First-principles data

Compound; Space group; Method; Line resistivity at 8 nm linewidth and 300 K (square cross-section, r2SCAN) [uOhm cm]
LaRuGe; P4/nmm; r²SCAN; 66.7
LaAl2C2; P-3m1; r²SCAN; 26.7
HfSiTe; No. 129; r²SCAN; 30.1
LiPt; No. 187; r²SCAN; 7.7
MgRh2Al; No. 123; r²SCAN; 14.8
HfZr2CdB4; P-6m2; r²SCAN; 28.4
NiGaSb; No. 216; r²SCAN; 20.5
Ti2NbB4; No. 25; r²SCAN; 27.0
Li2Be3Si; No. 194; r²SCAN; 37.7
GaAl2; No. 166; r²SCAN; 10.1
HfAl2; No. 65; r²SCAN; 28.0
RbPtAs; No. 198; r²SCAN; 79.2
LiPd2CuH; No. 123; r²SCAN; 21.9
Heusler Au2ZrIn; -; r²SCAN; 37.9
MgCo2B2; I4/mmm; r²SCAN; 27.7
YbPdSn2; Cmcm; r²SCAN; 33.4
KRhAs; No. 129; r²SCAN; 42.4
CaZn2Al2; No. 139; r²SCAN; 20.7
YNiGa4; Cmcm; r²SCAN; 31.1
BaSrPt2C6; No. 183; r²SCAN; 15.3
LuCdIn2; No. 123; r²SCAN; 24.7
rock-salt ZrN; Fm-3m; r²SCAN; 20.8
V2AlC MAX phase; -; r²SCAN; 22.0
Li2Pt2H3; No. 47; r²SCAN; 5.8
Y2B2Cl; No. 194; r²SCAN; 23.9
MgIn2; P-3m1; r²SCAN; 18.2
Li5TiB4; No. 166; r²SCAN; 19.2
LiPdPtBe; No. 216; r²SCAN; 21.4
Rh3PbSn2; P-62m; r²SCAN; 6.2
LiPd5Se; P4/mmm; r²SCAN; 23.5
Na5CaO2; No. 166; r²SCAN; 20.2
PtTl; No. 194; r²SCAN; 21.4